Computed values

According to GGA-PBEsol, AgAl₅MoTi (P4/mmm, tetragonal) (remark: without LO-TO splitting) has a maximum zone-center phonon frequency (no LO-TO splitting) of 330 1/cm.